Simulation summary

r2SCAN+rVV10 and r2SCAN gives AsOF3 (P1) (remark: signs depend on the cell's orientation) a piezoelectric stress constant (e21) of 0.04 C/m², a piezoelectric stress constant (e22) of 0.25 C/m², a piezoelectric stress constant (e23) of 0.03 C/m², a piezoelectric stress constant (e24) of 0.04 C/m², a piezoelectric stress constant (e25) of 0.00 C/m² and a piezoelectric stress constant (e26) of 0.00 C/m².
HSE06 gives Bi2SrO4 (C2/m) an electronic contribution to the dielectric constant of 4.43, a refractive index of 2.11, a birefringence of 0.208, a R (below E_g) of 0.127 and an electronic part of the polarisability (α_el) of 15.8 Å³ per formula unit.
r2SCAN+rVV10 gives V4S9Br4 (P4/nmm) a u_rms,∥c(V, 298 K) of 0.123 Å, a V RMS displacement ⊥ c at 298 K of 0.107 Å, a u_rms,∥c(S, 298 K) of 0.147 Å, a S RMS displacement ⊥ c at 298 K of 0.130 Å, a u_rms,∥c(Br, 298 K) of 0.126 Å and a Br RMS displacement ⊥ c at 298 K of 0.136 Å.
r2SCAN with spin–orbit coupling gives conduction-band electrons in La4N2Te2S (C2/m) (remark: The undoped crystal's own electrons and holes change the coefficient by 10 μV/K or more up to 10¹⁹ per cm³ at 900 K, and the second set's often at heavier doping and lower temperature too. Those values hang on the gap, and on giving electrons and holes the same relaxation time. r2SCAN usually makes a gap too narrow. HSE06 gives these bands a gap of 1.10 eV) a Seebeck coefficient S at T = 600 K and doping concentration 1e+18 cm⁻³ of -610 μV/K, a Seebeck coefficient S at T = 600 K and doping concentration 1e+19 cm⁻³ of -417 μV/K, a Seebeck coefficient S at T = 600 K and doping concentration 1e+20 cm⁻³ of -222 μV/K and a Seebeck coefficient S at T = 600 K and doping concentration 1e+21 cm⁻³ of -56 μV/K.